Simulation summary

A (100)-oriented surface of Ti2VSi2Ge (Cmmm) (slab thickness = 10.6 Å) was studied in vdW-DF2, where its density of states within about 0.2 eV of the Fermi level equals 0.682 states/eV per atom.
A (001)-cut slab of nickel hafnium arsenide (NiHfAs2) (thickness: approx. 13 Å, indexing: ordered cell, substitution: Bi for outermost As) was studied in DFT-HSE06, where its density of states within about 0.2 eV of the Fermi level equals 0.290 states/eV per atom.